compound & space group & system & method & remark & surface formation energy [J m-2] \\
\hline
(111) orthorhombic AuZr surface & Cmcm, No. 63 & - & r2SCAN+rVV10 & - & 1.7 \\
(201) orthorhombic Bi$_2$Ge$_2$S$_5$ surface & Pnma, No. 62 & - & r2SCAN+rVV10 & may be polar & 0.4 \\
(100) tetragonal B$_2$AsP surface & I-42d, No. 122 & - & r2SCAN & - & 1.8 \\
(013) orthorhombic InV$_5$C$_2$ surface & Immm, No. 71 & - & r2SCAN & - & 2.2 \\
(20-21) Ni3Ti-type Pd$_3$Ti surface & - & - & r2SCAN & - & 2.0 \\
(210) Heusler SnMnCo$_2$ surface & - & - & r2SCAN & - & 1.9 \\
(102) orthorhombic Fe$_3$ScSi$_2$ surface & Pmmn, No. 59 & - & r2SCAN & - & 2.1 \\
(31-1) monoclinic Ca$_2$Ge$_3$O$_8$ surface & C2/m, No. 12 & - & r2SCAN & - & 0.8 \\
(111) orthorhombic WNbB$_3$ surface & Cmcm, No. 63 & - & r2SCAN & - & 2.3 \\
Ni3AlO6 & R3 & (01-12) surface & r2SCAN & - & 1.3 \\
(103) tetragonal Al$_4$IrCeSi$_2$ surface & P4/mmm, No. 123 & - & r2SCAN & - & 1.3 \\
(12-32) rhombohedral WCa$_3$O$_6$ surface & R-3, No. 148 & - & r2SCAN+rVV10 & - & 1.3 \\
(110) monoclinic Rb$_2$GeS$_3$ surface & C2/m, No. 12 & - & r2SCAN & - & 0.2 \\
KTiPSe5 & C2/m & (201) surface & r2SCAN+rVV10 & - & 0.3 \\
(100) cubic NbInBa$_2$O$_6$ surface & Fm-3m, No. 225 & - & r2SCAN & - & 1.1 \\
(001) monoclinic Ta$_6$O surface & C2/m, No. 12 & - & r2SCAN & - & 2.4 \\
(11-20) rhombohedral Ir$_3$Mg$_{13}$ surface & R-3c, No. 167 & - & r2SCAN & - & 1.0 \\
(001) tetragonal MgCu$_2$SiSe$_4$ surface & I-42m, No. 121 & - & r2SCAN & - & 0.3 \\
(102) stannite CdCu$_2$GeTe$_4$ surface & - & - & r2SCAN & - & 0.4 \\
(013) orthorhombic Al$_2$ZnAu$_2$ surface & Pmmn, No. 59 & - & r2SCAN & - & 1.1 \\
GdCdSn & P-62m & (30-32) surface & r2SCAN & - & 0.8 \\
(221) cubic ZnLa$_3$O surface & Pm-3m, No. 221 & - & r2SCAN+rVV10 & - & 1.1 \\
(01-11) trigonal In$_2$Ag$_3$ surface & P-3m1, No. 164 & - & r2SCAN & - & 0.8 \\
(10-12) hexagonal InPd$_2$La surface & P6$_3$/mmc, No. 194 & - & r2SCAN & - & 1.0 \\
Ca11Al14O32 & C2 & (31-2) surface & r2SCAN & may be polar & 1.3 \\
CdSiBi2 & I-42d & (213) surface & r2SCAN+rVV10 & - & 0.5 \\
(151) orthorhombic SnFe$_5$ surface & Cmmm, No. 65 & - & r2SCAN+rVV10 & - & 2.0 \\
(100) cubic perovskite NbSrO$_3$ surface & Pm-3m, No. 221 & - & r2SCAN & - & 1.3 \\
(110) stannite SnZnCu$_2$S$_4$ surface & - & - & r2SCAN & may be polar & 0.6 \\
(010) orthorhombic LaGeH surface & Pnma, No. 62 & - & r2SCAN & - & 1.0 \\
(010) orthorhombic Sc$_4$O surface & Cmce, No. 64 & - & r2SCAN+rVV10 & - & 1.4 \\
SmPdZn & P-62m & (11-20) surface & r2SCAN & - & 1.2 \\